Calculated properties

According to r2SCAN+rVV10, RbKAgBi (Ama2) has a density of 4.99 g/cm³, an energy above competing phases of 5 meV/atom and a cohesive energy of 2.25 eV/atom. At the r²SCAN level, InNbO3 (Fd-3m) shows a density of 5.74 g/cm³, an energy above competing phases of 69 meV/atom, a cohesive energy of 5.75 eV/atom and a states at Fermi level of 0.05 per eV per atom.